Simulation summary

Formula  Method  Nearest-neighbour distance to Pd at the saddle point for the most facile hop [Å]  Adatom height at the transition state of the easiest hop, relative to the clean surface's outermost atom [Å]  Bader charge at the saddle point of the lowest-barrier hop [e]  Unsigned Hirshfeld spin moment of the adatom in the transition state for the easiest hop [Bohr magnetons]
a single Si adatom on Pd(111)  PBEsol  2.21  1.54  0.96  0.00